## GaRu2Y5 (No. 69), Al dopant on a Ga site, 1/4 substitution
r²SCAN results
length of lattice vector a: 10.77 Å
unit-cell parameter b: 10.78 Å
lattice constant c: 13.53 Å
average nearest-neighbor distance at the 10-coordinate dopant site: 3.278 Å
ΔV_atom/V_atom: 0.459 %

## K6CuSi2O8 (P-1), S substituting for O (site 3 of 4), 6.25% S
HSE results
length of lattice vector a: 6.309 Å
unit-cell parameter b: 6.773 Å
lattice constant c: 7.688 Å
average distance from the dopant site to its nearest neighbor: 2.163 Å
ΔV_atom/V_atom: 4.138 %

## Sr3Ba3As4P2 (No. 189), La dopant on a Ba site, 1/9 substitution
r²SCAN results
length of lattice vector a: 8.346 Å
lattice constant c: 6.420 Å
average nearest-neighbor distance at the 6-coordinate dopant site: 3.110 Å
ΔV_atom/V_atom: -1.458 %

## SnSrO3 (No. 74), Rb dopant on a Sr site, 1/6 substitution
r²SCAN results
length of lattice vector a: 5.750 Å
unit-cell parameter b: 8.112 Å
lattice constant c: 5.783 Å
average nearest-neighbor distance at the 5-coordinate dopant site: 2.867 Å
ΔV_atom/V_atom: 1.154 %

## BiBr (No. 2), Sn dopant on a Bi site (site 3 of 4), 1/16 substitution
r2SCAN+D3(BJ) results
length of lattice vector a: 4.264 Å
unit-cell parameter b: 7.062 Å
lattice constant c: 19.62 Å
average nearest-neighbor distance at the 3-coordinate dopant site: 2.939 Å
ΔV_atom/V_atom: 0.128 %

## Ga6HfSc (No. 123)
r²SCAN results
length of lattice vector a: 4.068 Å
lattice constant c: 8.122 Å

## SnCu4Ba2Ge3 (No. 21), Sb dopant on a Ge site (4-fold site), 1/9 substitution
r²SCAN results
length of lattice vector a: 6.286 Å
unit-cell parameter b: 6.320 Å
lattice constant c: 10.60 Å
average nearest-neighbor distance at the 4-coordinate dopant site: 2.766 Å
ΔV_atom/V_atom: 1.428 %

## ZrWGe (Pnma)
r²SCAN results
length of lattice vector a: 7.027 Å
unit-cell parameter b: 3.581 Å
lattice constant c: 8.325 Å
density: 11.02 g cm⁻³
mean nearest-neighbour distance: 2.646 Å
smallest interatomic separation: 2.591 Å